Crystal, Symmetry, Case, measured, Method, Calculated energy band gap [eV]
HfTiO4, Pmmm, +6.75% shear strain between [001] and [100], "HfTiO4 (orthorhombic, Pbcn): optical gap 3.42 eV (film, as deposited, indirect allowed transition, XPS Hf:Ti 0.48:0.52, optical absorption)", GGA-PBEsol, 1.9
tetragonal CoNi₂Ge₆, I4/mmm, -1% biaxial strain in the (001) plane, -, GGA-PBEsol, 0.0